DFT results

Crystal, System, Method, Remark, NN distance around Ge [Å]
an extra Ge atom in amorphous SiO2, "charge +3, mean over cells' lowest sites", r²SCAN, this method missed its lab check; a learned potential made the glass; charge or spin leaves the guest in some cells, 1.80